DFT results

hybrid DFT (HSE06) gives an O vacancy with added H near the interface of SiO2 on relaxed Si0.5Ge0.5(001) (0.0 Å into the amorphous SiO2 from interface 1) (remark: one site in one model; not checked against measurements) a binding energy of H relative to an interstitial H 8.6 Å into the Si0.5Ge0.5, E_F at the VBM of Si0.5Ge0.5 (positive = bound) of 0.45 eV, a binding energy (positive if bound) relative to interstitial H 8.6 Å into the Si0.5Ge0.5, Fermi level at mid-gap of Si0.5Ge0.5 of 0.43 eV and a ΔE_b (positive if bound) with respect to H_i 8.6 Å deep in the Si0.5Ge0.5, E_F = E_CBM(Si0.5Ge0.5) of 0.43 eV.